Computed values

[GGA-PBEsol] KF in Fm-3m, (110) surface, 7.5 Å film: E_surf = 0.4 J/m^2
[LDA] L12 Au3Pd, (111) surface plane, 9.3 Å film (remark: doubtful): near-Fermi-level density of states (DOS, window half-width ≈ 0.2 eV) = 0.405 states/eV per atom
[GGA-PBEsol] Ni2Sc2SnTe in R3m, neutral Sc vacancy (V_Sc) (site 1 of 2), 24-atom cell, from the pure elements: E_form = 3.3 eV
[EAM (force field)] Pd (palladium) in Fm-3m, (001) surface plane, 5.9 Å film: E_surf = 1.6 J/m^2 [measured: Pd (fcc, Fm-3m): mean surface energy 2.1 J/m²]
[GGA-PBE] chalcopyrite ZnGeP2 in I-42d, (110) surface, 3.9 Å film: ionization potential = 5.7 eV
[GGA-PBE] GeO4Sn in P2_1/c, (010) surface plane, 7.0 Å film: E_vac − E_CBM = 6.3 eV
[LDA] Co2O6SnTi in R3 (remark: doubtful: it includes the strain energy of another functional's geometry): formation energy from the elements = -1.9 eV per atom
[GGA-PBE] Ge2Sb2Te5 (GST225) in Cm, neutral Te vacancy (V_Te) (site 3 of 5), 36-atom cell: average outward movement of the atoms coordinating the defect site = 0.159 Å, maximum host-atom displacement = 0.455 Å
[PBEsol+D3] In4SSeTe2 in Cm, ultrathin sheet, 2 layers (remark: doubtful): ionization potential = 4.9 eV
[GGA-PBE] wurtzite AlN in P63mc, (11-20) surface, 9.3 Å film: ionization potential = 5.8 eV [measured: AlN (P63mc): ionisation energy 9.5 eV (air-exposed epitaxial film, unchanged after sputter and anneal, synchrotron ARUPS)]
[PBE0] LiNaO6TaV in R3: calculated band gap Eg = 4.3 eV
[GGA-PBEsol] C3TaW2 in P-6m2, (11-20) surface plane, 7.3 Å film: near-Fermi-level density of states (DOS, window half-width ≈ 0.2 eV) = 0.562 states/eV per atom